Simulation summary

1. (010) Ca2ScOsO6 surface in P21/c, #14, 8.4 Å film: DFT (PBEsol) (remark: not the ground state) surface energy γ 1.51 J/m²
2. (110) MgPdAuZn surface in F-43m, #216, 8.8 Å film: PET-OMat-S (machine-learned potential) surface energy γ 0.86 J/m²